{"formula": "CdInGe", "sg": "#216", "xc": "PET-OMAD-S (machine-learned potential)", "E_f [eV per atom]": 0.13}
{"formula": "SnSi5", "sg": "#156", "xc": "rSCAN", "remark": "doubtful: the gap is so narrow that the bands may be inverted", "average electron effective mass [m0]": 0.28}
{"formula": "Cs2S3", "sg": "Cmc21", "xc": "PET-MAD-S 1.6 (machine-learned potential)", "lowest optical phonon frequency at Γ (imaginary shown as negative) [cm⁻¹]": 32.40}
{"formula": "PbCoTaO5", "sg": "#15", "xc": "DFT-r2SCAN", "net magnetic moment μ [Bohr magnetons per atom]": 0.00}